Computed values

compound, space group, system, functional, remark, result
trigonal KLiPdCl6, #149, "Br_Cl defect, 1 in 36", r2SCAN+rVV10, -, substitutional energy 0.24 eV
orthorhombic PdF4, #43, "O_F defect (1-fold site), 3.12% O", r2SCAN meta-GGA, -, total spin magnetic moment of the cell 1 μB; largest single-site spin moment (m_max) 0.846 μB
tetragonal FeCoPt2, #139, -, HSE06 hybrid DFT, -, magnetic moment per atom 1.58 μB/atom
Ba2Nb5O9, P4/mmm, "La substituting for Ba, 1 in 4", HSE06 hybrid DFT, -, substitutional energy 0.40 eV
trigonal Ca2MgO3, #164, "(11-20) face, 9.7 Å film", r2SCAN meta-GGA, -, E_vac − E_CBM 1.15 eV
tetragonal AgHgPS4, #82, -, GGA-PBEsol, -, hole conductivity effective mass (directional harmonic mean) 0.692 m_e
orthorhombic ZrIrGa2, #63, "neutral B_i defect, 32-atom cell, from the pure elements", DFT-LDA, doubtful: it includes the strain energy of another functional's geometry, defect formation energy 1.07 eV
monoclinic Fe8Al2Si, #12, "(001) face, 5.3 Å film", r2SCAN meta-GGA, -, DOS within ~0.2 eV of E_F 0.506 states/eV per atom; electron spin polarization in an energy window around E_F -39.37 %; largest single-site spin moment (m_max) 2.986 μB
hexagonal SrPd2In, #194, "(10-10) face, 4.0 Å film", HISS, doubtful: it includes the strain energy of another functional's geometry, surface formation energy 1.07 J/m²
monoclinic ZrTi2MoN2, #10, "neutral H_i defect, 24-atom cell, from the pure elements", OFR2, doubtful: it includes the strain energy of another functional's geometry, defect formation energy -0.45 eV
tetragonal IrNi3CuAl5, #99, "(110) face, 8.2 Å film", r2SCAN meta-GGA, -, DOS within ~0.2 eV of E_F 0.445 states/eV per atom
orthorhombic CsHg2GaSe4, #23, "(100) face, 13.3 Å film", HSE06 hybrid DFT, -, E_vac − E_CBM 3.23 eV